{"compound": "CdSiCl6", "space_group": "R-3", "method": "DFT (r2SCAN)", "softest optical mode frequency at q = 0 (negative if unstable) [cm⁻¹]": 70.85, "mean high-frequency relative permittivity": 3.685, "n_∞ (orientational average)": 1.920, "optical anisotropy Δn (n_e − n_o)": 0.045}